tetragonal Pd6PtZn [P4/mmm] / r2SCAN meta-GGA / reflectivity (450 nm) 61 % / reflectivity (550 nm) 67 % / reflectivity (633 nm) 71 % / reflectivity (650 nm) 72 %
tetragonal HfRuGa5 [P4/mmm] / r2SCAN meta-GGA / optical absorption per unit volume of a small spherical particle in water between 400 and 700 nm 15 μm²/μm³ / optical absorption per unit volume of a small spherical particle in water between 700 and 1350 nm 6.9 μm²/μm³